DFT results

Crystal; Symmetry; System; Method; d_min(Ru–Ga), q = +2 [Å]; d_min(Ru–Al), q = +1 [Å]
Ga7AlAs8; F-43m; interstitial Ru, an ordered alloy; hybrid DFT (HSE06); 2.58; 2.56